Computed values

lithium fluoride (LiF) [Fm-3m, #225], tensile axis ∥ [111], all other σij = 0
functional: r2SCAN meta-GGA
remark: on a k-mesh that may miss the band edges; past the first instability in r2SCAN
calculated E_gap (tensile strain = 47.5%): 5.33 eV
calculated E_gap (tensile strain = 50%): 5.11 eV
calculated E_gap (tensile strain = 52.5%): 4.91 eV
calculated E_gap (tensile strain = 55%): 4.71 eV
calculated E_gap (tensile strain = 57.5%): 4.53 eV

strontium fluoride (SrF2) [Fm-3m, #225], CaF2-type, under pure shear stress on (001) along [100]
functional: r2SCAN meta-GGA
remark: on a k-mesh that may miss the band edges; past the first instability in r2SCAN
calculated band gap at 49% shear strain: 6.26 eV

BaF2 [Fm-3m], fluorite-type structure, in shear on (001) along [110], other stresses relaxed
functional: HSE06 on r2SCAN geometries
remark: past the first instability in r2SCAN; on a coarse k-mesh that may miss the band edges
band-gap energy at the highest point of the r2SCAN stress–strain curve: 8.46 eV

silicon carbide (SiC) [P6_3mc, #186], wurtzite phase, under uniaxial tensile stress in the [0001] direction
functional: r2SCAN meta-GGA
remark: on a coarse k-mesh that may miss the band edges
band-gap energy at the highest point of the r2SCAN stress–strain curve: 2.48 eV

silicon (Si) [Fd-3m, #227], mode I cleavage on (310), cleaved through an atomic plane, its atoms divided between the two surfaces
functional: r2SCAN meta-GGA
remark: this cut was chosen for its relaxed work, and a flat one may break fewer bonds; on a k-mesh that may miss the band edges
calculated band-gap energy at an unrelaxed cleavage opening of 1.05 Å: 0.00 eV
calculated band-gap energy at an unrelaxed cleavage opening of 1.4 Å: 0.00 eV
calculated band-gap energy at an unrelaxed cleavage opening of 1.9 Å: 0.00 eV
calculated band-gap energy at an unrelaxed cleavage opening of 2.6 Å: 0.00 eV
calculated band-gap energy at an unrelaxed cleavage opening of 3.6 Å: 0.00 eV